## baddeleyite-type HfO2, complex of a missing O atom and Sc substituting for Hf, O site, CN = 4 (Hf), d_avg = 2.20 Å, M = 0 μB (q = -1), 1 μB (q = -2)
HSE06 hybrid DFT results
remark: the pair isn't bound at some charges; from an extrapolated curve; such barriers missed their lab check, and real ones can be far lower
Marcus barrier for electron capture in charge state -1: 0.12 eV

## β-Ga2O3 in C2/m, interstitial C
r2SCAN meta-GGA results
closest carbon–oxygen distance, charge state -1: 1.32 angstrom
closest carbon–oxygen distance, charge state -2: 1.40 angstrom

## 4H-SiC in P63mc, Ga on Si's site next to vanadium (V, which isn't a vacancy) on Si's site, on the hexagonal site of Si and the quasi-cubic site of Si, net spin 0 μB at charge 0 and 1 μB at charge -1
HSE06 hybrid DFT results
generalised configuration coordinate offset ΔQ between the 0 and -1 charge states: 0.63 amu^½ Å
maximum displacement of any atom between the q = 0 and q = -1 geometries: 0.07 angstrom

## low quartz (SiO2), complex of interstitial H and N substituting for O, total magnetization (μB): 1 for q = -1, 0 for q = -2, metastable minimum for q = -2
r2SCAN meta-GGA results
remark: one charge is never the lowest (negative U); the pair isn't bound at some charges; one vibration describes it poorly; such barriers missed their lab check, and real ones can be far lower
ΔEb for electron capture, q = -1 (classical, from potential energy curves along the configuration coordinate): 0.65 eV

## Al(iPr-amd)Cl2 fragment adsorbed on Al-terminated Ni2Al3(10-11), iPr-amd: N,N'-diisopropylacetamidinate
detailed balance with unit sticking on optB88-vdW//rev-vdW-DF2 results
remark: the same calculation in rev-vdW-DF2 missed its lab check on binding energies; some starts fell apart, so it may be short-lived
log10(k_des/s⁻¹) at 200 °C: 1.0
log10(k_des/s⁻¹) at 300 °C: 4.5
log10(k_des/s⁻¹) at 400 °C: 6.9

## Si_3≡C• defect near the interface of SiO2 on the polar faces of 4H-SiC, 0.8 Å into the 4H-SiC from interface 2, the C face, (000-1), of 4H-SiC against SiO2, total charge 0, reaction: C• + H2S → C-SH + H
HSE06 hybrid DFT results
remark: one path at one site in one model; the bonds that change differ from those named; not checked against measurements
energy change from the isolated neutral dangling bond and gaseous H2S to the initial state: 0.56 eV
TS energy referenced to the separated reactants, neutral dangling bond and gas-phase H2S: 2.72 eV

## clean monoclinic ZrO2(-111) slab, C atom (bonded to 3 H and S) of intact adsorbed MeSH, θ = 0.75 nm⁻²
r2SCAN on r2SCAN+rVV10 geometries results
remark: at best metastable, as a reacted form is lower
net Bader charge of the carbon atom in the ground state: -0.07 e
Bader charge of C with the core hole (hole charge included): -1.12 e
Bader electrons gained by the adsorbate upon core-hole creation (overestimates the charge transfer): 0.17

## amorphous In-Zn oxide (In:Zn = 1:2), Zn atom (bonded to 4 O; 3.64 Å from the defect) at an O vacancy holding two H (charge 0; as two H on metals; the missing O was bonded to 2 In and 2 Zn; nearest metals In at 2.1 Å, Zn at 2.2 Å, Zn at 2.4 Å, In at 2.8 Å and Zn at 3.0 Å)
r2SCAN meta-GGA results
remark: not checked against measurements; a learned potential made the glass; includes a lasting rearrangement of the glass; with the core hole its sign may differ
Zn 1s XPS binding energy shift (initial-state approximation) referenced to the mean of all Zn sites in the defect-free film: -0.43 eV
Zn 1s binding energy shift without final-state effects, relative to the same atom in the absence of the defect: 0.02 eV

## gas-phase OA reaction Rh(C2H4)2(acac) + SiH2Cl2 ⟶ RhH(SiHCl2)(C2H4)2(acac), acac: acetylacetonate
PW6B95-D3(BJ)//ωB97X-D3(BJ) results
remark: the same calculation in ωB97M-V missed its lab check on activation energies
activation enthalpy ΔH‡ at 298 K for the singlet pathway from isolated reactants: 8.7 kJ mol⁻¹

## near-interface V_O at the cation-terminated In0.5Ga0.5As(001)/Al2O3 interface, 0.0 Å into the amorphous Al2O3 from interface 2, the lower cation-terminated (001) face of In0.5Ga0.5As against Al2O3, total charge +1, reaction: H in the O vacancy → the vacancy + H on a nearby anion
r2SCAN meta-GGA results
remark: one path at one site in one model; the products have a lower arrangement; only H's modes are counted; not checked against measurements
zero-point energy contribution to the forward reaction barrier for hydrogen (¹H): -0.071 eV
ZPE correction to the forward barrier (D): -0.050 eV
ΔZPE of the reverse barrier with hydrogen: -0.181 eV
ZPVE correction to the reverse reaction barrier with D: -0.128 eV
reaction ZPE change, products minus reactants, with ¹H: 0.110 eV
reaction-energy shift from zero-point motion for ²H: 0.078 eV

## inward O diffusion at stepped Ru(10-15), initial state: most stable surface site, final state: most stable subsurface site down to 2.15 Å, moving atom: the most weakly adsorbed of 15 O per cell (14.8 nm⁻²), others remain adsorbed
RPBE + harmonic transition-state theory on rescaled rev-vdW-DF2 geometries and vibrations results
remark: not checked against measurements; the highest saddle may be that of a move along the surface
log10 k (k in s⁻¹) at 200 °C: -10.3
log10 k (k in s⁻¹) at 300 °C: -6.2
log10 k (k in s⁻¹) at 400 °C: -3.4

## ZnO (hexagonal, P63mc) with 6.25% P occupancy on the Zn site (2.6×10²¹ cm⁻³), q = 0 dopants in a periodic supercell, undoped-host r2SCAN lattice parameters, site symmetry Cs, scalar-relativistic
LAK on r2SCAN geometries results
remark: the same calculation in HSE06 missed its lab check; the Fermi level is uncertain
EF − EV: 3.277 eV
energy upshift ΔE of the fundamental absorption edge: 2.041 eV